Calculated properties

With r²SCAN, we obtain for LaGeTeO6 (P312) an enthalpy of formation of -2.02 eV atom⁻¹.